When a free-standing (101) film of 6 cation layers cut from tetragonal (P42/nmc) Hf0.5Zr0.5O2 (indexed on a 3.6 × 3.6 × 5.2 Å cell, Hf and Zr in alternate planes, bare, doped with 1 Ti for Hf per 45 Å² cell, dopants in the middle layers) is calculated with LDA on r2SCAN+rVV10 geometries (remark: not checked against measurements), the solution energy relative to rutile TiO2 and monoclinic HfO2 is 0.170 eV per Ti and the absolute difference in vacuum-level step between the doped and undoped films is 0.02 eV.
When an O atom (bonded to 2 In and 2 Zn at 1.88 to 2.41 Å) in amorphous indium gallium zinc oxide with an atomic ratio of In:Ga:Zn = 1:1:2 (melt-quench model no. 5, without defects) is calculated with r2SCAN (remark: such values missed their lab check; a learned potential made the glass), the electric quadrupole coupling constant C_Q of the O-17 nucleus is -2.36 MHz and the electric-field-gradient (EFG) asymmetry η is 0.69.
When an adlayer of atomic Ru on Ru/Si-terminated CsCl-type RuSi(110) (0.97 nm² surface supercell) is calculated with rev-vdW-DF2 (remark: not checked against measurements; the surface itself rearranges; lies above a mixture of thinner and denser layers in rev-vdW-DF2), the E_f per adsorbate at 12.3 nm⁻² (average, referenced to bulk Ru) is 0.88 eV.
We ran LAK on r2SCAN geometries on the F-43m InP host with cadmium incorporated at 3.7% of the indium lattice positions (7.3×10²⁰ cm⁻³) (periodic doping, neutral charge state, lattice vectors held at pristine r2SCAN+rVV10 values, SOC off) (remark: not checked against measurements) and found that its VBM shift upon doping, with host-core alignment is 0.104 eV, its unfolded spectral weight of the valence band maximum is 93 %, its percentage contribution of cadmium to the valence band maximum (VBM) is 3.4 %, its host-core-aligned shift of the conduction band minimum (CBM) with doping is 0.060 eV, its spectral weight retained by the conduction band edge is 98 % and its CBM weight on Cd is 0.6 %.
When AlH(CH3)I adsorbed on Al-terminated γ-TiAl(110) is calculated with r2SCAN+rVV10//rev-vdW-DF2 (remark: the same calculation in rev-vdW-DF2 missed its lab check on binding energies; some starts fell apart, so it may be short-lived; the slab's lower magnetic state isn't used), the G_ads (harmonic), 10 Pa, 200 °C is -0.72 eV, the G_ads (harmonic), 10 Pa, 300 °C is -0.44 eV and the G_ads (harmonic), 10 Pa, 400 °C is -0.17 eV.
When the gas-phase EI fragmentation BCl2Br + e⁻ → [BClBr]⁺ + Cl + 2e⁻ is calculated with B2GP-PLYP-D3(BJ)//ωB97X-D3(BJ) (remark: not checked against measurements), the 0 K thermochemical threshold energy is 12.16 eV.
We ran r2SCAN+rVV10 on a surface Zn atom (bonded to 3 O, and to O of the adsorbate; 0.1 Å below the adsorbate-free surface's top heavy atom) beside the adsorbed product of the step MoO2Cl2 → MoO2Cl* + Cl* on bare wurtzite ZnO(10-10) surface (surface concentration Γ = 0.75 nm⁻²) (remark: the product may have lower forms) and found that its d_min(Zn–O) is 1.85 angstrom, its max. Zn-O bond distance is 2.04 angstrom and its r(Zn_surf–O_ads) is 1.99 angstrom.
When Fe interstitial migration in titanium disilicide [Fddd, #70] (lattice constants ordered as a < b < c) is calculated with RPBE on r2SCAN geometries, the Fe magnetic moment at the saddle point is 1.46 μB.